Calculated properties

We ran r2SCAN on migration of W along a Σ3 [1-10](111) symmetric tilt grain boundary in fcc-Rh (remark: this method missed its lab check) and found that its E_seg relative to the most stable bulk Rh site (negative = bound) is -0.06 eV.